First-principles data

When an In atom (bonded to 4 O at 2.02 to 2.15 Å; 2.9 Å from the defect's centre; 2.5 Å into the amorphous InGa3Zn2O8 from the interface) at an O vacancy with added N (charge +4; spin moment 1 μB; at the interface) in a stack of a-HfO₂-coated a-InGa₃Zn₂O₈ is calculated with HSE (remark: one small model of the interface; includes a wider rearrangement of the stack; atoms move off their sites), the intrinsic-atomic-orbital (IAO) charge of In (ground state) is 1.21 e.